{"compound": "sapphire (alumina)", "system": "Co_Al, q = -1, S = 3/2, approximately C3 symmetry", "method": "HSE", "net spin on all the Al atoms [electrons]": 0.01, "net spin on all the Co atoms [electrons]": 2.71, "net spin on all the O atoms [electrons]": 0.28}
{"compound": "wurtzite aluminum nitride", "system": "Zr_Al–S_N complex, q = -1, S = 1/2, approximately C1 symmetry", "method": "r2SCAN on HSE06 geometries", "remark": "the ground state is unsure", "net spin on all the Al atoms [electrons]": 0.24, "net spin on all the N atoms [electrons]": 0.21, "net spin on all the S atoms [electrons]": 0.06, "net spin on all the Zr atoms [electrons]": 0.49}